DFT results

| compound | theory | remark | Eth (thermochemical, 0 K) [eV] |
|---|---|---|---|
| electron-induced loss of a singly charged fluorine cation from gas-phase InF(OH) leaving neutral In(OH) and 2 free electrons | ωB97M-V//ωB97X-D3(BJ) | not checked against measurements | 20.27 |